Computed values

DFT-LDA predicts that the (11-20) surface of NiAs-type CrSb (P63/mmc) (7.9 Å film) (remark: doubtful: it includes the strain energy of another functional's geometry) has a surface energy of 1.4 J/m².
EAM (force field) predicts that ordered W0.6Mo0.4 (010) (Fmmm) (9.0-Å-thick slab) has a surface energy of 2.4 J/m².
GGA-PBE gives alpha-NaS (10-10) (17.7-Å-thick slab) a surface energy of 0.4 J/m².
In the lab, TiC (Fm-3m) shows a mean surface energy of 1.19 J/m² (polycrystal). GGA-PBE predicts that rock-salt TiC (110) (Fm-3m) (19.9-Å-thick slab) has a surface energy of 3.6 J/m².
SevenNet-0 (machine-learned potential) gives SrAuBi (11-20) (P63/mmc) (7.3-Å-thick slab) a surface energy of 0.4 J/m².
r²SCAN gives hcp Li (0001) (P63/mmc) (20.0-Å-thick slab) a surface energy of 0.5 J/m².
GGA-PBEsol gives NbIrSi (001) (Pnma) (14.5-Å-thick slab) a surface energy of 3.1 J/m².
vdW-DF predicts that RuNiGeSi (100) (P21) (4.7-Å-thick slab) (remark: doubtful: it includes the strain energy of another functional's geometry) has a surface energy of 1.2 J/m².